At the GGA-PBE level, the indium aluminum oxide InAlO3 (Pm-3m) (P = 3 GPa) shows a volume of 10.1 Å³ per atom.
At the GGA-PBE level, the hafnium cobalt bismuth antimonide Hf10CoBi4Sb (I422) shows a volume of 21.9 Å³ per atom.
At the GGA-PBEsol level, stishovite (SiO2) (P42/mnm) shows a mean electronic relative permittivity of 3.457, a long-wavelength refractive index (mean over directions) of 1.859 and a birefringence (extraordinary less ordinary index) of 0.048. As measured, it has a refractive index of 1.8 (stishovite) and a size of the birefringence of 0.027 (stishovite, at 589 nm). As measured, SiO2 (phase not stated) has an electronic permittivity of 2.3 (square of refractive index).
According to DFT-LDA, Sb2Se2Te (R-3m) has a lowest optical phonon at the zone centre (negative if imaginary) of 63.56 cm⁻¹.
At the RPBE level, ordered VW0.5Mo0.5S4 (P-6m2) (+1.5% biaxial strain parallel to (0001)) shows a net moment of 0.13 μB per atom.
At the DFT-LDA level, the hafnium cobalt platinum silicide HfCoPtSi2 (Cmme) shows a net moment of 0.06 μB per atom.
At the B3LYP level, FeSi-type OsSi (+1% biaxial strain parallel to (111)) shows a computed smallest direct gap of 1.596 eV. In experiments on unstrained OsSi (P213), the band gap is 0.34 eV (direct).
According to HSE06@PBE, the lithium niobium oxide LiNbO2 (P63/mmc) (-0.5% biaxial strain parallel to (0001)) has a computed band gap of 2.41 eV.